At the r²SCAN level, the chromium iron boride CrFe3B2 (space group #42) shows an avg. Im ε_inter for λ from 800 to 2500 nm of 42. According to r²SCAN, intermetallic Mg5InGa2 (space group #44) has an imaginary part of the interband dielectric function at 3 eV of 8.2 and an imaginary part of the interband dielectric function at 5 eV of 1.3. At the r²SCAN level, the strontium calcium ruthenium oxide SrCaRuO4 (space group #107) shows a formation enthalpy of -2.33 eV atom⁻¹. According to r²SCAN+rVV10, C14H30O22S2Zn (space group #2) has a m_e* of 7.60 mₑ.